Calculated properties

| compound | space group | measured | theory | magnetic moment [μB per atom] |
|---|---|---|---|---|
| trisilver arsenide (Ag3As) | Imm2, #44 | - | r2SCAN+rVV10 | 0.00 |
| HfFe11Co4Be32 | F-43m, #216 | - | r2SCAN | 0.67 |
| ZnGa2TiO6 | C2, #5 | - | r2SCAN | 0.00 |
| Mn3GeN | Cmcm, #63 | Mn3GeN (T4 tetragonal, I4/mcm): saturation moment per atom 0.158 μB (approximate, extrapolated to 0 K and infinite field) | r2SCAN | 0.00 |
| Lu5ZrMnCo9Si2 | P3m1 | - | r2SCAN | 0.52 |
| Sn2GeSi | P3 | - | r2SCAN | 0.00 |
| Co3TiS5 | C2/m, #12 | - | r2SCAN+rVV10 | 0.07 |
| Hg2OS | P3, #143 | - | r2SCAN+rVV10 | 0.00 |
| SrCa2Be6Al3P9 | P63 | - | r2SCAN | 0.00 |
| SrRuN | P42/mmc, #131 | - | PBEsol | 0.00 |
| K2SnTe3 | C2/m, #12 | - | r2SCAN | 0.00 |
| Cr2Si5O12 | C2, #5 | - | r2SCAN+U | 0.00 |